First-principles data

With r2SCAN+rVV10, we obtain for the etch step (*Ge)GeF3 + HCl(g) → *GeH + GeClF3(g) (HCl breaking the last Ge-Ge back bond; once the site has reacted with 2 HF) on H-terminated Ge(100)-(2×1) (one H per dimer atom) (lateral cell size: 1.28 nm²) (remark: may include the relief of strain in an etched pit; other bonds change too) a length of the new Ge-H bond in the product of 1.80 Å.